Simulation summary

| Crystal | Space group | Functional | Lowest optical phonon at the zone centre (negative if imaginary) [cm⁻¹] |
|---|---|---|---|
| Ca2Ir2Ga | Immm | PET-OMAD-S (machine-learned potential) | 103.6 |
| Nb8Ru | I4/mmm | PBEsol | 117.5 |
| Ag5Al2 | I4/mmm | PET-MAD-S 1.6 (machine-learned potential) | 55.75 |
| TaSnSe2 | P6_3/mmc | PBEsol | 12.03 |
| ScGaO3 | C2/c | MACE-MPA-0 (machine-learned potential) | 91.14 |
| RbKAuAs | Ama2 | PBEsol | 43.33 |
| Sc2PdCu | P4/mmm | PET-OMAD-S (machine-learned potential) | 110.9 |
| Ta2Nb7 | C2/m | PET-OMAD-S (machine-learned potential) | 76.83 |
| PtPd6Ag2 | C2/m | PET-MAD-S 1.6 (machine-learned potential) | 71.12 |
| CrTi2ZrN4 | R3m | PBEsol | 144.2 |
| K2MgCoH6 | P-3m1 | PBEsol | 97.31 |
| Ni2AuCu | P4mm | PBEsol | 99.80 |
| LaAg2Sn | P6_3/mmc | MACE-MPA-0 (machine-learned potential) | 58.24 |
| Rh2NiAl4 | R-3m | PBEsol | 108.0 |
| PtPd8 | I4/mmm | PET-OMAD-S (machine-learned potential) | 116.2 |
| CaAuZn3 | Cmcm | SevenNet-0 (machine-learned potential) | 24.61 |
| Pd2Sn4Sb | R-3m | SevenNet-0 (machine-learned potential) | 27.06 |
| Ga3Al2P4Sb | R3m | MACE-MPA-0 (machine-learned potential) | 42.95 |
| HfNb2TiO8 | Cmm2 | MACE-MPA-0 (machine-learned potential) | 74.44 |
| Pb4SnSSe4 | I4/m | PBEsol | -88.63 |
| Sr5CaO6 | C2/m | MACE-MPA-0 (machine-learned potential) | 105.2 |
| MgZrPdCu | F-43m | PBEsol | 92.18 |
| Zr2NbSi2 | P4/mbm | PET-OMAD-S (machine-learned potential) | 101.5 |
| CaRh2GaGe | I4mm | MACE-MPA-0 (machine-learned potential) | 105.0 |